DFT results

SiH2OH* dissociation to SiH2* and OH* on the silicon-terminated hexagonal MoSi2(10-11) surface by rev-vdW-DF2 (remark: not checked against measurements; the surface itself rearranges) -> ΔE of reaction with adsorbates at infinite separation -0.09 eV
the aqueous cleavage of the Si-O bond of Si(OCH3)2(CH2OC(O)(CH2CH2CH3))-OCH3 by OH⁻, 3 further explicit waters, etchant at 1 mol/L, associative path by LC-ωPBE-D3(BJ)/SMD//B3LYP-D4 (remark: this method missed its lab check; the change with temperature is unreliable) -> log10 k (Eyring, per bond, k in s⁻¹, 80 °C, 1 M etchant) 0.6
wz-Al0.67Sc0.33N with a cation-site La concentration of 8.33%, zero external stress, random alloy modelled by one Al28Sc16La4N48 SQS, no domain walls by DFT (LDA) (remark: not checked against measurements) -> piezoelectric coefficient e33 2.65 C m⁻², piezoelectric coefficient e31 -0.68 C m⁻², piezoelectric coefficient e15 -0.46 C m⁻², piezoelectric modulus e31,f of a laterally clamped film -2.35 C m⁻²
the gas-phase dissociation CoF2(NH2)⁺ → CoF(NH2) + F⁺ by ωB97M-V//ωB97X-D3(BJ) (remark: not checked against measurements; a ground state's spin is unsure) -> energy of dissociation at 0 K 10.64 eV
amorphous 3:1:2 indium-gallium-zinc oxide, O atom (bonded to 1 In, 1 Ga and 1 Zn; 2.60 Å from the defect) at interstitial H (charge -1; as H on metal; nearest metals Zn at 1.6 Å, Zn at 1.7 Å, Ga at 3.1 Å, In at 3.3 Å and In at 3.3 Å) by DFT (r2SCAN) (remark: not checked against measurements; a learned potential made the glass; usually not the lowest form at this charge; without the cell's charged background, about 0.2 eV higher per unit of positive charge; with the core hole its sign may differ) -> O 1s binding energy shift without final-state effects, relative to the O average in the defect-free film -0.51 eV, defect-induced initial-state shift in the O 1s binding energy of the same atom -0.33 eV
SiO2/Si0.75Ge0.25(001) strained to Si, O atom (bonded to 2 Si at 1.61 to 1.63 Å with an angle of 166°; 1.6 Å from the defect's centre; 0.4 Å into the amorphous SiO2 from the interface) at a Si dangling bond (backed by two Si and one O) (charge 0; spin moment 1 μB; 0.8 Å into the Si0.75Ge0.25 from the interface) in a stack by PBEsol ΔSCF on HSE06 geometries (remark: atoms' shifts narrowly missed their lab check; one small model of the interface; the alloy is an ordered stand-in) -> O 1s ΔBE, initial-state part (with defect minus without, same atom) 0.20 eV, final-state (screening) contribution to the O 1s binding energy shift relative to the same atom in the defect-free structure -0.23 eV
GaRhY [Pnma], r2SCAN-optimized geometry with lattice parameters b < a < c by hybrid DFT (HSE06) -> product of bulk resistivity and electron mean free path for current along a, with constant mean free path 15.3 ×10⁻¹⁶ Ω m², product of bulk resistivity and electron mean free path for current along b, with constant mean free path 9.46 ×10⁻¹⁶ Ω m², c-axis ρ₀λ figure of merit in the constant-mean-free-path approximation 54.7 ×10⁻¹⁶ Ω m², resistivity × mean free path (constant MFP, based on direction-averaged conductivity) 15.8 ×10⁻¹⁶ Ω m²
gaseous GaCl3(NMe3), name: trichloro(trimethylamine)gallium by ωB97M-V//ωB97X-D3(BJ) -> Cl(3p) character of the hole left by vertical ionisation 99 %, rms radius of the hole orbital for vertical ionization 2.4 Å
Mo substitution for Si at the (110) TB in MnP-type NiSi, areal solute density 1/0.68 nm⁻² by DFT-PBEsol (remark: not checked against measurements; the fracture surfaces are metastable) -> Rice-Wang embrittlement energy per solute atom, signed negative for embrittlers and positive for cohesion enhancers, solute at its lowest-energy site on either fracture surface -0.33 eV
layered hexagonal AlN alloyed with Lu (16.7% of the cation sublattice), flat layers imposed, pinned to the wurtzite polymorph's (0001) surface mesh, biaxial in-plane strain of -2%, cation disorder from a single Al40Lu8N48 SQS by DFT-PBEsol (remark: not checked against measurements) -> lattice parameter a 3.150 Å, c 4.675 Å
elementary step CpAl(CH3CH(CH2)CH3)2* → CpAl(CH3CH(CH2)CH3)* + CH3CH(CH2)CH3* over NiAl(110) with mixed Al/Ni termination by rev-vdW-DF2 (remark: this method missed its lab check; the saddle has no imaginary mode on a rigid slab) -> activation barrier relative to the adsorbed reactant 0.09 eV, E_a,app (from the gas-phase reactant) -1.05 eV
amorphous 1:3:6 indium-gallium-zinc oxide, O atom (bonded to 1 Ga and 3 Zn at 1.91 to 2.23 Å), non-defective cell, melt-quench realization 2 by r2SCAN with semicore states (remark: such values missed their lab check; a learned potential made the glass) -> ¹⁷O quadrupole coupling C_Q (eQV_zz/h) 1.50 MHz
(001)Si/SiO2 structure (model no. 4), O atom (bonded to 1 H at 0.96 Å and 1 Si at 1.61 Å with an angle of 120°; 3.3 Å into the amorphous SiO2 from the interface) in a stack by hybrid DFT (HSE06) (remark: one small model of the interface) -> IAO-derived net atomic charge q(O) in the ground state -0.84 e
non-defect Ga-O bond near the interface of a-InGa3Zn2O8 covered by a-HfO2, 1.6 Å into the amorphous InGa3Zn2O8 from interface 2, total charge 0, reaction: among the atoms of Ga-O + H2, a step that breaks Ga-O, In-O, In-O, Hf-O, Hf-H and H-H and forms In-H, O-Hf and O-H by hybrid DFT (HSE06) (remark: one path at one site in one model; the reactants have a lower arrangement; the products have a lower arrangement; not checked against measurements) -> reaction energy, ΔE 0.83 eV
interstitial H near the Si0.5Ge0.5/Si(001) interface, with the Si0.5Ge0.5 pseudomorphic, 1.4 Å into Si from interface 1, 2 Si bonds at q = +1, 1 Si bonds at q = -1 by hybrid DFT (HSE06) (remark: one site in one model; this method missed its lab check; includes rebonding) -> total mass-weighted displacement, +1/-1 5.5 amu^½ Å
an extra C atom in amorphous Ru50Ta50, in one cell, at the most stable site, with nearby atoms Ru 2.10, Ta 2.14, Ta 2.15, Ru 2.17, Ta 2.17, Ta 2.21 Å away by DFT (r2SCAN) (remark: a learned potential made the glass) -> lowest of the three C vibrational frequencies with host atoms fixed 530 cm-1, rigid-host ν_vib(C) for the middle of the three modes 615 cm-1, vibration frequency of the stiffest of the three carbon modes in a static host 689 cm-1